| Crystal | Space group | Case | Functional | Remark | Result | expt. |
|---|---|---|---|---|---|---|
| In4PAs3 | Pmm2, no. 25 | - | DFT (LDA) | - | lowest zone-centre optic mode frequency (negative when imaginary) 48.63 1/cm | - |
| A15 Nb3Al | - | -2% biaxial strain in the (001) plane | CHGNet 0.3.0 (machine-learned potential) | - | volume per atom 17 Å3/atom | - |
| CdZn4Se5 | I-4m2, no. 119 | -2.4% biaxial strain in the (001) plane | DFT-PBE | - | a 4.013 angstrom; unit-cell parameter c 30.11 angstrom; calculated density 5.267 g/cm³; mean NN distance 2.491 angstrom; minimum distance from Cd to its nearest neighbors 2.650 angstrom; longest Cd bond length in the first coordination shell 2.650 angstrom | - |
| AlTlS2 | P6_3/mmc, no. 194 | - | LDA (VWN) | - | calculated electronic band gap 0.0 eV | - |
| wurtzite SiGe | P63mc | - | GW (G0W0 from PBE) | - | calculated electronic band gap 0.9 eV | Si0.5Ge0.5 (alloy, amorphous): optical gap 1.43 eV (film, hydrogenated a-Si,Ge:H, about 50 at.% Ge, magnetron sputtered, Tauc plot) |
| Sn7C | P-43m, no. 215 | - | LAK | - | calculated electronic band gap 0.0 eV | - |
| Cs4V2S5 | Cm, no. 8 | -1.6% biaxial strain in the (010) plane | DFT-PBEsol | - | a 11.65 angstrom; b-axis lattice constant 7.924 angstrom; unit-cell parameter c 9.292 angstrom; calculated density 3.080 g/cm³; mean NN distance 2.620 angstrom; minimum distance from V to its nearest neighbors 2.155 angstrom | - |
| Sn3Se4Te2 | P-3m1, no. 164 | - | DFT-PBE | - | DOS within ~0.2 eV of E_F 0.271 states/eV per atom | - |
| Hf3TiO8 | Amm2, no. 38 | - | DFT-PBEsol | - | calculated electronic band gap 2.8 eV | - |
| W2SeO9 | Cmmm, no. 65 | - | DFT-PBE | - | formation energy from the elements -1.4 eV/atom | - |
| V5Si3 | P6_3/mcm, no. 193 | - | DFT-PBE | - | formation energy from the elements -0.5 eV/atom | V5Si3 (I4/mcm): formation enthalpy -403.2 kJ/mol (298 K) |
| Sr3VCr2O9 | P6_3/mmc, no. 194 | - | PBE+U | - | formation energy from the elements -2.7 eV/atom | - |
| Ba2SrTi3O9 | P4mm, no. 99 | - | DFT-PBE | without LO-TO splitting | highest phonon wavenumber at q = 0 (without LO–TO splitting) 790 1/cm | - |
| WNbSi4 | Cmme, no. 67 | - | DFT-r2SCAN | - | volume per atom 14 Å3/atom | - |
| Zr3Si3N8 | P-6, no. 174 | - | MACE-MPA-0 (machine-learned potential) | - | c44 19.79 GPa; isotropic Poisson ratio (VRH) 0.433 | - |
| CaMgSi | Pnma | -0.75% biaxial strain in the (001) plane | PET-MAD-S 1.6 (machine-learned potential) | - | strain energy per atom 0.904 meV per atom; mean in-plane stress (negative in compression) -0.857 GPa | - |
| 1T-SnS2 | - | +0.8% biaxial strain in the (0001) plane | GLLB-SC | - | conduction-band effective mass 0.42 m_e | - |
| SnSi3C4 | Amm2, no. 38 | +0.8% uniaxial strain along [100] | HSE06@PBE | - | calculated min. direct gap 2.136 eV | - |
| VTi3Si4 | Pm, no. 6 | - | DFT-PBEsol | - | DOS within ~0.2 eV of E_F 0.550 states/eV per atom | - |
| BaZrTe6 | Amm2, no. 38 | -1.5% biaxial strain in the (001) plane | DFT-PBE | - | DOS within ~0.2 eV of E_F 0.364 states/eV per atom | - |
| CoPt | Pm-3m, no. 221 | - | DFT-r2SCAN | - | magnetic moment 1.2 μB/atom | CoPt (tetragonal, P4/mmm): saturation moment per atom 1.18 μB |
| AlSbO4 | P3_121, no. 152 | - | PBE+D3 | - | volume per atom 15 Å3/atom | - |
| tetragonal SrCuO2 | - | - | DFT-PBEsol | - | calculated density 5.843 g/cm³; mean NN distance 2.109 angstrom; a 3.894 angstrom; unit-cell parameter c 3.434 angstrom; mean distance d_avg of the 8 nearest atoms from the Sr site 2.596 angstrom | a = 3.93, c = 3.43 Å (tetragonal); SrCuO2 (Cmcm): density 5.32 g/cm³ (single crystal, X-ray density) |
| ThRh2 | P63/mmc | - | optB88-vdW | - | DOS within ~0.2 eV of E_F 0.291 states/eV per atom | - |
| BP | P6_3/mmc, no. 194 | - | DFT-r2SCAN | - | calculated electronic band gap 0.0 eV | BP (zinc blende, F-43m): band gap 2.0 eV |
| ScYO3 | R3c, no. 161 | - | DFT-HSE06 | - | calculated min. direct gap 6.258 eV | - |
| Mg2Zn3O5 | I-4m2, no. 119 | +1.5% uniaxial strain along [001] | DFT (LDA) | - | direction-averaged hole mass m_h (harmonic mean) 0.806 m_e | - |
| NbVCSi | P4/mmm, no. 123 | - | MACE-MPA-0 (machine-learned potential) | without LO-TO splitting | highest phonon wavenumber at q = 0 (without LO–TO splitting) 484 1/cm | - |
| MgCdZn2S4 | Amm2, no. 38 | +3.6% biaxial strain in the (010) plane | PET-OMat-S (machine-learned potential) | - | volume per atom 23 Å3/atom | - |
| TiWN | Cmmm, no. 65 | - | DFT-PBE | - | volume per atom 12 Å3/atom | - |
| In5GaP6 | P-4m2, no. 115 | +2% uniaxial strain along [001] | vdW-DF-cx | - | volume per atom 25 Å3/atom | - |
| TaWCN | R3m | - | DFT-PBEsol | - | formation energy from the elements -0.4 eV/atom | - |